DFT results

transition-state theory on HSE06-D3(BJ)//r2SCAN+rVV10 predicts that the reaction SiMe3(NMe2) → SiMe3* + NMe2* (opening one of the surface's Si-O bonds; SiMe3(NMe2) = (dimethylamino)trimethylsilane) on α-cristobalite SiO₂(101) with a surface OCH₃ density of 4.9 nm⁻² (at a gas pressure of 10 Pa, in a 1.63 nm² simulation cell) (remark: r2SCAN+rVV10 missed its lab check on sticking probabilities; a lower path may exist; a lower, reacted state exists; the product can fall back, so it assumes a further step that takes 1 s; with estimated vibrations) has a common logarithm of the net per-site reaction rate in s⁻¹ at 150 °C, competition from other reactions ignored of -43.3, a common logarithm of the net per-site reaction rate in s⁻¹ at 250 °C, competition from other reactions ignored of -38.4, a common logarithm of the net per-site reaction rate in s⁻¹ at 350 °C, competition from other reactions ignored of -35.1 and a common logarithm of the net per-site reaction rate in s⁻¹ at 450 °C, competition from other reactions ignored of -32.7.